Pd2In3 (P-3m1), +2% uniaxial strain along [11-20] by PBEsol => density of states within about 0.2 eV of the Fermi level 0.301 states/eV per atom, energy relative to the unstrained cell 2.284 meV/atom, uniaxial stress, positive in tension 1.831 GPa
Mg2PtPd (P4/mmm) by TM => density of states within about 0.2 eV of the Fermi level 0.218 states/eV per atom, mean Fermi velocity 11.01 10⁵ m/s